When one impact of a neutral 50 eV Ar atom on reconstructed bare β-Si<sub>3</sub>N<sub>4</sub>(0001) (normally incident, aimed 0.67 Å from N at depth 0.5 Å and 1.64 Å from Si at depth 0.9 Å, substrate temperature 0 K, depths relative to the highest substrate atom, negative above it) is calculated with r²SCAN molecular dynamics (remark: one trajectory, not a mean), the E<sub>k</sub>(projectile) at t = 31.3 fs is 18.86 eV, the E<sub>k</sub>(projectile) at t = 58.4 fs is 2.64 eV, the E<sub>k</sub>(projectile) at t = 127.4 fs is 4.17 eV, the E<sub>k</sub>(projectile) at t = 168.5 fs is 5.11 eV and the E<sub>k</sub>(projectile) at t = 207.4 fs is 5.48 eV.